{"compound": "FeB-type manganese monoboride", "system": "AFM ↑↓↑↓", "method": "DFT (LDA)", "remark": "doubtful: it includes the strain energy of another functional's geometry", "E − E(FM start) [meV per Mn atom]": 107.2}
{"compound": "TaP", "space_group": "I41md", "system": "-3% biaxial strain in the (100) plane", "method": "DFT (r2SCAN)", "volume [A^3/atom]": 15}
{"compound": "YPt4Ag", "space_group": "F-43m", "method": "PET-OMat-S (machine-learned potential)", "softest optical mode frequency at q = 0 (negative if unstable) [cm⁻¹]": 45.78}
{"compound": "Ga5Au2SnSb", "space_group": "Imm2", "method": "PET-OMat-S (machine-learned potential)", "enthalpy of formation [eV/atom]": -0.1}